When DyZnSi (P6̄m2) is calculated with WC, the mean density of states in a window of roughly ±0.2 eV centred on E_F is 5.752 states/eV per atom, the mean Fermi speed is 0.460 10⁵ m/s, the spin polarization ratio near the Fermi energy is -92.75 % and the maximum local spin moment is 4.772 μB.

We ran MS2 on PtNi₄ (I4/m) (biaxial ε_∥ = +1.6%, (001) plane) and found that its net magnetic moment μ is 0.73 μ_B/atom.

Measurements on CrB2 (P6/mmm) find a density of 5.15 g/cm³. We ran DFT-PBEsol on chromium diboride (Cmmm) (+−+− spin arrangement) and found that its a is 2.952 Å, its cell length b is 5.077 Å, its lattice parameter c is 2.997 Å, its density is 5.443 g/cc and its mean nearest-neighbour (NN) spacing is 1.884 Å.

When Lu₂C (P3̄m1) (constrained to the Sc₂C lattice) is calculated with MS2, the calculated energy gap is 0.00 eV.

When S7O6F30 (R-3) is calculated with rVV10, the bulk modulus K is 12 GPa.

When bismuth monotelluride (P6₃/mmc) is calculated with DFT-HSE06 (remark: doubtful: it includes the strain energy of another functional's geometry), the energy difference ΔE vs. the rock salt (B1) structure is 202.7 meV atom⁻¹.

We ran rev-vdW-DF2 on ZrSnS₄ (Imm2) and found that its CBM effective mass is 0.85 mₑ.

When RbYBiH (R3m) (on the lattice of RbInBiH) is calculated with DFT-PBEsol (remark: doubtful), the reciprocal of the direction-averaged inverse hole effective mass is 1.805 mₑ.